Calculated properties

r2SCAN+rVV10 with HSE06 band edges predicts that P-4m2 AlInAs2(112) [zincblende (110)] on Fm-3m BaTe(100) has a valence offset (film less substrate) of 0.155 eV and a conduction offset (film less substrate) of -0.490 eV.
r2SCAN+rVV10 predicts that AgGaSe$_{2}$(110) (I$\bar{4}$2d) on a CuAlO$_{2}$(10$\bar{1}$0) (P6$_{3}$/mmc) substrate has a work of separation of 0.496 J/m², a shortest distance across of 1.88 Å and an interface dipole of 0.302 eV.
r2SCAN+rVV10 predicts that Cu$_{3}$Au(100) (Pm$\bar{3}$m) on a HfN(100) (Fm$\bar{3}$m) substrate has a work of separation of 2.72 J/m², a shortest distance across of 2.12 Å and a contact potential of 2.52 eV.
r2SCAN+rVV10 gives Pm-3m NiAl(110) on Fd-3m Lu2Ti2O7(110) (remark: this method failed a lab check: work of separation) a work of separation of 0.852 J/m².
r²SCAN gives Be2Sn2SbP3 (space group C2) a density of 4.49 g/cm³, an energy above competing phases of 52 meV/atom and a cohesive energy of 3.54 eV/atom.
r2SCAN+rVV10 predicts that Ba$_{2}$HfS$_{4}$(001) (I4/mmm) on a Ga$_{2}$O$_{3}$(10$\bar{1}$1) (R$\bar{3}$c) substrate has a work of separation of 0.918 J/m², a shortest distance across of 2.27 Å and an interface dipole of -2.80 eV.
r2SCAN+rVV10 predicts that PtSn(10$\bar{1}$0) (P6$_{3}$/mmc) on a ZrOS(110) (P2$_{1}$3) substrate (remark: this method failed a lab check: work of separation) has a work of separation of 1.01 J/m².
r2SCAN+rVV10 with HSE06 band edges gives MoS$_{2}$(0001) (R3m) on a ZrO$_{2}$(111) (Fm$\bar{3}$m) substrate a valence offset (film less substrate) of 2.33 eV and a conduction offset (film less substrate) of -1.26 eV.
r2SCAN+rVV10 gives NbSe$_{2}$(0001) (P6$_{3}$/mmc) on a CaNb$_{2}$O$_{6}$(100) (Pbcn) substrate a shortest distance across of 3.00 Å and an interface dipole of 1.90 eV.
r2SCAN+rVV10 predicts that I4/mmm ZrAl3(101) on R-3m RbTbS2(10-14) (remark: this method failed a lab check: work of separation) has a work of separation of 1.03 J/m².
r2SCAN+rVV10 predicts that Im-3m Li(100) on P63/mmc Ho(10-10), fit 3 has a work of separation of 1.30 J/m², a shortest distance across of 3.09 Å and a contact potential of -0.449 eV.
r2SCAN+rVV10 with HSE06 band edges gives a bilayer with HfS$_{2}$ on top of MoS$_{2}$ an electron barrier from the lower sheet into the upper of -0.696 eV.
r2SCAN+rVV10 with HSE06 band edges predicts that Aem2 Bi2TeO5(100) on Fd-3m Si(100) has a valence offset (film less substrate) of -1.17 eV and a conduction offset (film less substrate) of 0.801 eV.
r2SCAN+rVV10 gives Au(100) (Fm$\bar{3}$m) on a PdS(100) (P4$_{2}$/m) substrate, fit 2 (remark: this method failed a lab check: work of separation) a work of separation of 1.46 J/m².
r2SCAN+rVV10 predicts that V$_{3}$B$_{2}$(100) (P4/mbm) on a SrTiO$_{3}$(110) (Pm$\bar{3}$m) substrate (remark: this method failed a lab check: work of separation) has a work of separation of 2.84 J/m².
r2SCAN+rVV10 predicts that F-43m AlSb(110) on Pn-3m Cu2O(110) has a shortest distance across of 1.80 Å and an interface dipole of 0.767 eV.